Computed values

We ran r²SCAN + spin-orbit coupling on conduction-band electrons in PbZrO3 (No. 99) and found that its thermopower at room temperature for a doping level of 1e+18 cm⁻³ is -373 uV/K, its thermopower at room temperature for a doping level of 1e+19 cm⁻³ is -184 uV/K and its thermopower at room temperature for a doping level of 1e+20 cm⁻³ is -53 uV/K.